{"formula": "BaCa2O3 (barium calcium oxide)", "sg": "Immm, orthorhombic", "xc": "r²SCAN+rVV10", "energy of formation [eV/atom]": -3.02}
{"formula": "V3Ta2MoC6 (vanadium tantalum molybdenum carbide)", "sg": "P4mm, tetragonal", "xc": "r²SCAN", "energy of formation [eV/atom]": -0.50}
{"formula": "Ta3VRh4 intermetallic", "sg": "I4/mmm, tetragonal", "xc": "r²SCAN", "energy of formation [eV/atom]": -0.46}
{"formula": "YInO2S", "sg": "P4mm, tetragonal", "xc": "r²SCAN", "energy of formation [eV/atom]": -2.49}